crystal & symmetry & case & experiment & theory & remark & result \\
\hline
W$_{2}$Te$_{3}$ & C2/m & - & - & r2SCAN+rVV10 & - & ρ 9.58 g/cc; decomposition energy ΔE$_{d}$ (compound minus competing phases) 149 meV per atom; atomization energy per atom 4.82 eV/atom; electronic density of states at the Fermi level N(E$_{F}$) 0.21 per eV per atom \\
Au2Hf2O5 & Pmn21 & - & - & r²SCAN & the magnetic order is undecided & maximum atomic magnetic moment μ$_{max}$ 0.08 μ_B; μ$_{0M}$ 0.01 T; unsigned degree of spin polarisation at E$_{F}$ 42 %; magnetic energy difference ΔE = E$_{other}$ − E$_{FM}$ (lowest-energy other order) 3 meV per magnetic atom \\
zinc-blende indium antimonide & F-43m & - & - & derived from ABINIT (r2SCAN) and from the RPA on formation and cohesion (on r2SCAN's orbitals) & - & formation energy difference (RPA − DFT) 0.09 eV/atom \\
CoTiMoS6 & R3m & - & - & r2SCAN+rVV10 & - & mean atomic volume 18 Å³/atom \\
Al$_{3}$BC$_{3}$ & P6$_{3}$/mmc & - & - & r²SCAN & - & mean atomic volume 11 Å³/atom \\
Cu$_{2}$Ti$_{2}$O$_{5}$ & C2 & - & - & r²SCAN & - & mean atomic volume 12 Å³/atom \\
LuZrO3F & P21 & - & - & r²SCAN & - & r2SCAN electronic dielectric constant 4.08 \\
La$_{2}$TiAu$_{4}$O$_{2}$ & Cmcm & - & - & r²SCAN & - & ρ 10.98 g/cc; decomposition energy ΔE$_{d}$ (compound minus competing phases) 105 meV per atom; atomization energy per atom 5.23 eV/atom; electronic density of states at the Fermi level N(E$_{F}$) 0.42 per eV per atom \\
MgFeCuAs2 & P3m1 & - & - & r²SCAN & - & magnetisation with non-collinear order allowed 0.00 T; ΔE = E(FM) − E(lowest order, noncollinear included) 265 meV per magnetic atom \\
Ti$_{4}$Te$_{5}$ & P-1 & ISPIN = 1 & - & r2SCAN+rVV10 & - & mean atomic volume 24 Å³/atom \\
Cd$_{2}$AsSe$_{4}$F & Pbcn & - & - & r2SCAN+rVV10 & - & calculated band gap 1.2 eV \\
FeInO3 & Pna21 & - & - & r²SCAN & - & ρ 5.99 g/cc \\
NaZnP & P6$_{3}$/mmc & - & - & r²SCAN & - & ΔE$_{f}$ -0.6 eV/atom \\
MnAu$_{2}$ & Cmcm & - & - & r2SCAN+rVV10 & - & calculated band gap 0.0 eV \\
CuInAlTe$_{4}$ & I-4 & - & - & r2SCAN+rVV10 & - & ΔE$_{f}$ -0.3 eV/atom \\
Si3N4 & P-3m1 & - & Si3N4 (γ, spinel, Fd-3m): band gap 5.05 eV (direct) & HSE & - & calculated minimum vertical gap between the valence and conduction bands 5.67 eV \\
Li2CuFeRh4O9 & Cm & - & - & r2SCAN+U & - & shear modulus μ 44 GPa; Young's modulus E 120 GPa \\
Pt$_{3}$Ga$_{5}$ & P6$_{3}$/mmc & - & - & r²SCAN & - & ρ 11.51 g/cc; decomposition energy ΔE$_{d}$ (compound minus competing phases) 203 meV per atom; atomization energy per atom 4.35 eV/atom; electronic density of states at the Fermi level N(E$_{F}$) 0.39 per eV per atom \\
K$_{2}$Na$_{3}$B$_{3}$ & P-3m1 & - & - & r²SCAN & - & calculated band gap 0.0 eV \\
CaNdNi$_{6}$ & P3m1 & - & - & r²SCAN & 4f moments left out; the magnetic order is undecided & maximum atomic magnetic moment μ$_{max}$ 0.48 μ_B; μ$_{0M}$ 0.16 T; unsigned degree of spin polarisation at E$_{F}$ 44 %; magnetic energy difference ΔE = E$_{other}$ − E$_{FM}$ (lowest-energy other order) 1 meV per magnetic atom \\
Fe$_{4}$Co$_{3}$Ni & P2/m & - & - & r²SCAN & - & magnetic moment 2.3 μ_B/atom \\
GaSi$_{2}$ & R-3m & - & - & r²SCAN & - & ΔE$_{f}$ 0.0 eV/atom \\
LaNbO & P21/m & - & - & r²SCAN & - & ΔE$_{f}$ -1.9 eV/atom \\
IrSb$_{2}$O$_{5}$ & Pbcn & - & - & r2SCAN+rVV10 & the magnetic order is undecided & magnetic moment 0.1 μ_B/atom \\